DFT results

DFT-r2SCAN predicts that VMn2Co3As3 [Imm2, no. 44] has a net magnetization of 0.78 μB per atom. DFT-HSE06 predicts that AgGaO2 [I-42d, no. 122] has a net magnetization of 0.00 μB per atom. DFT-r2SCAN gives Mo2C [P-3m1, no. 164] a net magnetization of 0.00 μB per atom. DFT-PBE predicts that YZrF7 [P21/m] has a net magnetization of 0.00 μB per atom.